Computed values

Formula  System  Functional  Remark  Mo 3d5/2 BE (vs. E_F, one-point calibration to experiment) [eV]  Mo 3d5/2 core-level shift with respect to the substrate line [eV]
pristine Mo(110)  surface Mo atom (bonded to H and 10 Mo, and to C and Pt of the adsorbate; 0.1 Å above the adsorbate-free surface's top heavy atom; one of 2 alike) beside intact adsorbed Pt(MeCp)Me3, 0.89 nm⁻² coverage  RPBE ΔSCF on r2SCAN+rVV10 geometries  its lab check passed, but had no case like this; partly dissociated, with a bond stretched by over 18%  227.86  -0.04